DFT results

Calculations on BF3 adsorbed on chlorinated rutile TiO2(110) with 2.6 terminal and 2.6 bridging Cl per nm² (not dissociated, surface concentration 0.87E14 cm-2) with r2SCAN+rVV10 yield a shortest F-Ti bond length between adsorbate and surface of 2.08 Å, a shortest B-O bond length between adsorbate and surface of 1.52 Å and a largest Δr(B–F) upon adsorption of 0.140 Å.